DFT results

Nb6AgBi in Pm-3 was studied in r²SCAN, where its magnetic moment equals 0.0 μB per atom.